| Compound | Space group | System | Functional | Remark | Sc 2p BE shift referenced to the scandium-on-hafnium defect with charge -1 [eV] |
|---|---|---|---|---|---|
| monoclinic HfO2 | P21/c | Sc on Hf's site next to Si on Hf's site, charge -1, atom: Sc with 7 O at 2.03 to 2.28 Å, part of the defect | PBEsol ΔSCF on r2SCAN geometries | such values missed their lab check, which had only other elements | 0.24 |